(111) surface of SrF2, top Sr atom (originally bonded to 7 F) carrying 1 dmae (the surface has 1 F fewer; dmae = 2-dimethylaminoethoxide), periodic surface cell, 1.29 nm² in area | r2SCAN+rVV10 | Bader charge q of the strontium atom 1.71 e | overall QTAIM (Bader) charge of the ligands -0.81 e | displacement of the Sr atom away from the surface 0.00 Å | shortest strontium–surface bond length 2.47 Å | number of bonds still linking the Sr atom to the surface 6